Computed values

HfCo₅ (F-43m) was studied in HSE06 hybrid DFT, where its E_f equals -0.20 eV atom⁻¹.
Within SevenNet-0 (machine-learned potential), NiPtIr6 (P4/nmm) is found to have an E_f of 0.04 eV atom⁻¹.
LiNaTa2Se6 (Amm2) was studied in WC (remark: doubtful: it includes the strain energy of another functional's geometry), where its E_f equals -0.62 eV atom⁻¹.
Experimentally, WO2 (monoclinic, P21/c) has a formation enthalpy of -589.5 kJ/mol, or -2.037 eV/atom (298 K). Within revTPSS, WO₂ (C2/c) (remark: doubtful: it includes the strain energy of another functional's geometry) is found to have an E_f of -1.70 eV atom⁻¹.